According to HSE06, an osmium dopant on an aluminum site in corundum (Al<sub>2</sub>O<sub>3</sub>) (charge +2, spin 3/2, about C3 symmetry, nucleus: O with 3 Al at 1.92 to 2.11 Å and 1 Os at 1.96 Å, 1.96 Å from the atom with the most spin, mean of 3 alike) (remark: the sign means little, as η is near 1) has a ¹⁷O C<sub>Q</sub> of -3.41 MHz and a η<sub>Q</sub> of 0.91.

At the r²SCAN on HSE06 geometries level, a tin dopant on a hafnium site neighboring a tin dopant on a hafnium site in monoclinic HfO<sub>2</sub> [P2<sub>1</sub>/c, no. 14] (charge -1, spin 1/2, about C1 symmetry, nucleus: O with 3 Hf at 2.14 to 2.19 Å and 1 Sn at 2.30 Å, 2.3 Å from the atom with the most spin) (remark: this charge is never the stable one) shows a ¹⁷O C<sub>Q</sub> of -0.98 MHz and an atomic spin population (Voronoi partitioning) of 0.098 electrons.